First-principles data

Formula	Case	Method	Remark	a_iso(¹⁴N) [MHz]	Nitrogen-14 anisotropic hyperfine parameter (A∥ − a)/2 [MHz]
aluminum nitride	scandium-for-aluminum substitution next to a beryllium-for-aluminum substitution, charge +1, spin 1, about C1 symmetry, nucleus: N with 1 Be at 1.71 Å, 2 Al at 1.94 to 1.97 Å and 1 Sc at 2.14 Å, 3.23 Å from the atom with the most spin	r2SCAN on HSE06 geometries	in a test radical the isotropic part was over 25% off the all-electron value	20.2	14.1